First-principles data

## HfZrTi₂NbN₅ (space group #44), -1% uniaxial deformation along [010]
PET-OMAD-S (machine-learned potential) results
volume: 10.4 Å³ per atom

## GeSiCSn (space group #8), uniaxially strained by +1.5% along [001], zero transverse strain
PBE results
density of states within about 0.2 eV of the Fermi level: 0.283 states/eV per atom